Simulation summary

CsSnIClBr (No. 47), (3+3) SL by DFT (r2SCAN) (remark: doubtful: the k-mesh, or the interpolation on it, may be too coarse) => density 4.018 g/cm³, mean nearest-neighbor separation 3.137 Å, c-axis length 17.83 Å, mean bond length at the I site for 2-fold coordination 3.051 Å, mean bond length at the Cl site for 2-fold coordination 2.860 Å
Ga2AlInSb4 (Pmm2), 3 + 3 superlattice by DFT (PBE) => density 5.031 g/cm³, mean nearest-neighbor separation 2.719 Å, a 4.476 Å, lattice parameter b 26.92 Å, c-axis length 6.313 Å, mean bond length at the Al site for 4-fold coordination 2.711 Å
hcp iridium by DFT (PBEsol) => density 22.56 g/cm³, mean nearest-neighbor separation 2.708 Å, a 2.722 Å, c-axis length 4.410 Å, mean bond length at the Ir site for 12-fold coordination 2.715 Å; vs experiment: Ir (Fm-3m): density 22.4 g/cm³ (298 K, rounded value)
α-zirconium by DFT (PBE) => density 6.470 g/cm³, mean nearest-neighbor separation 3.188 Å, a 3.234 Å, c-axis length 5.169 Å, mean bond length at the Zr site for 12-fold coordination 3.211 Å; vs experiment: density 6.5 g/cm³ (α, hcp, 298 K), a = 3.232, c = 5.148 Å (α)
ZnCdHg2S4 (No. 6), (2+2) SL by DFT (PBEsol) => density 6.215 g/cm³, mean nearest-neighbor separation 2.441 Å, a 7.033 Å, lattice parameter b 4.044 Å, c-axis length 13.29 Å, ∠(a, c) of the conventional cell 90.20 degrees
InAlSb2 (No. 160) by DFT (r2SCAN) => density 4.957 g/cm³, mean nearest-neighbor separation 2.715 Å, a 4.501 Å, c-axis length 22.07 Å, mean bond length at the Al site for 4-fold coordination 2.712 Å
In2Al2As2BiSb (No. 25), (1+1) SL by DFT (PBEsol) => density 5.465 g/cm³, mean nearest-neighbor separation 2.595 Å, a 4.376 Å, lattice parameter b 8.632 Å, c-axis length 6.148 Å, mean bond length at the Sb site for 4-fold coordination 2.713 Å
AlGaSb2 (No. 156), (3+3) SL by DFT (r2SCAN) => density 4.837 g/cm³, mean nearest-neighbor separation 2.664 Å, a 4.340 Å, c-axis length 21.48 Å, mean bond length at the Ga site for 4-fold coordination 2.663 Å, mean bond length at the Al site for 4-fold coordination 2.671 Å